Relaxed structures from a DFT study of Y on Al's site next to a vacancy of Al in AlN (P63mc)

They can include metastable forms, forms that only their symmetry keeps from distorting, and reference structures, such as a clean host or a free molecule. Many lattices were held, and may come from another functional. Learned potentials proposed many of the starting structures, and made any amorphous part.

A supercell with the defect (78 Al, 80 N and 1 Y atoms, charge -1, net moment 2 μB), relaxed in HSE06:
159
Lattice="-12.4285 0 0 6.2142 -5.3817 9.9579 -1.5536 13.4542 0" pbc="T T T"
Al -9.323 1.79 -0.001
Al -6.217 1.767 0.002
Al -3.084 1.751 0.007
Al -7.741 4.443 0.03
Al -10.863 4.491 0.005
Al -12.4 7.177 0.006
Al -9.347 7.211 0.048
Al -10.884 9.881 0
Al -7.82 9.894 0.046
Al -4.616 9.865 0.032
Al -1.537 9.876 0
Al -6.218 12.541 0.003
Al -3.091 12.548 0.004
N -4.67 4.176 1.8
N -2.869 7.335 1.803
N -10.869 -0.874 1.897
N -7.803 -0.88 1.901
N -4.663 -0.904 1.903
N -1.541 -0.909 1.907
N -6.247 1.726 1.901
N -3.074 1.728 1.905
N -9.329 1.804 1.901
N 0.003 1.791 1.902
N -10.88 4.481 1.911
N -7.762 4.486 1.921
N -1.561 4.485 1.896
N -9.428 7.194 1.92
N 0.027 7.181 1.901
N -6.593 7.403 1.912
N -10.887 9.883 1.902
N -4.66 9.864 1.919
N -1.517 9.924 1.899
N -7.844 9.968 1.919
Y -4.789 6.342 2.075
Al -10.873 0.908 2.498
Al -7.799 0.889 2.503
Al -4.658 0.887 2.484
Al -1.532 0.875 2.502
Al -6.231 3.509 2.49
Al -3.097 3.523 2.475
Al -9.326 3.589 2.5
Al -0.008 3.583 2.491
Al -10.909 6.272 2.512
Al -7.883 6.315 2.495
Al -1.519 6.297 2.479
Al -9.338 8.983 2.503
Al -3.055 9.024 2.491
Al 0.001 8.972 2.485
Al -6.305 9.065 2.494
Al -10.889 11.666 2.497
Al -7.798 11.717 2.505
Al -4.659 11.664 2.493
Al -1.531 11.684 2.5
N -9.329 -1.79 4.4
N -6.222 -1.77 4.402
N -3.106 -1.784 4.391
N 0.01 -1.787 4.402
N -7.78 0.901 4.404
N -4.659 0.897 4.385
N -1.54 0.897 4.405
N 1.555 0.898 4.397
N -9.329 3.581 4.399
N -6.221 3.578 4.386
N -3.109 3.581 4.377
N -0.005 3.579 4.396
N -7.808 6.271 4.407
N -4.678 6.286 4.435
N -1.557 6.279 4.384
N 1.535 6.275 4.407
N -9.328 8.974 4.402
N -6.228 9.014 4.408
N -3.104 8.983 4.39
N -0.004 8.966 4.388
Al -6.231 7.188 4.944
Al -7.776 -0.891 4.988
Al -4.659 -0.891 4.985
Al -1.551 -0.899 4.98
Al 1.555 -0.885 5.011
Al -9.331 1.793 5.011
Al -6.213 1.792 4.979
Al -3.106 1.796 4.972
Al 0.014 1.788 5.008
Al -7.769 4.484 4.974
Al -4.665 4.499 4.962
Al -1.565 4.486 4.966
Al 1.548 4.483 4.981
Al -9.34 7.177 4.993
Al -3.128 7.172 4.962
Al -0.014 7.174 4.988
Al -7.78 9.885 4.99
Al -4.662 9.874 4.978
Al -1.551 9.867 4.981
Al 1.545 9.864 4.98
N -6.221 -3.58 6.888
N -3.104 -3.582 6.88
N 0.004 -3.598 6.875
N 3.105 -3.603 6.872
N -7.761 -0.902 6.876
N -4.653 -0.895 6.885
N -1.55 -0.9 6.87
N 1.558 -0.897 6.908
N -6.2 1.793 6.869
N -3.099 1.798 6.866
N 0.024 1.782 6.92
N 3.107 1.792 6.907
N -7.76 4.484 6.873
N -4.66 4.475 6.876
N -1.56 4.482 6.865
N 1.552 4.483 6.872
N -9.331 7.172 6.888
N -6.228 7.188 6.869
N -3.104 7.179 6.874
N -0.004 7.168 6.888
Al -1.541 0.9 7.446
Al -0.003 3.58 7.449
Al -4.669 6.282 7.432
Al -6.208 -1.79 7.477
Al -3.099 -1.792 7.476
Al -0.003 -1.804 7.458
Al 3.121 -1.809 7.462
Al -7.751 0.892 7.459
Al -4.648 0.901 7.471
Al -6.21 3.585 7.463
Al -3.108 3.588 7.467
Al 3.111 3.596 7.457
Al -7.766 6.281 7.458
Al -1.563 6.274 7.468
Al 1.55 6.27 7.477
Al -6.215 8.973 7.459
Al -3.108 8.966 7.463
Al 0 8.963 7.473
Al 3.107 8.964 7.472
Al 1.567 0.889 7.622
N 3.172 -1.876 9.339
N -0.011 -1.836 9.341
N -1.758 0.784 9.313
N 4.749 0.879 9.336
N 3.13 3.616 9.341
N -0.014 3.837 9.315
N -4.657 -4.482 9.363
N -1.562 -4.488 9.362
N 1.558 -4.5 9.374
N 4.682 -4.508 9.368
N -6.195 -1.798 9.375
N -3.102 -1.802 9.377
N -4.646 0.899 9.364
N -6.208 3.588 9.368
N -3.117 3.598 9.374
N -7.757 6.281 9.361
N -4.668 6.283 9.351
N -1.572 6.295 9.367
N 1.564 6.28 9.38
N 1.749 0.776 9.472
Al 1.599 -1.011 9.889
Al 4.668 -0.902 9.944
Al 3.215 1.809 9.891
Al -6.212 7.182 9.95
Al -6.207 -3.59 9.956
Al -3.125 7.183 9.954
